Simulation summary

According to HSE06, a vacancy of B in BN (F-43m) (charge 0, spin 3/2, about Td symmetry, nucleus: B with 4 N at 1.56 Å, 2.97 Å from the atom with the most spin, mean of 6 alike) has a nuclear quadrupole coupling constant of ¹¹B of -0.03 MHz and a site spin magnetisation (Voronoi-cell integration) of 0.000 electrons.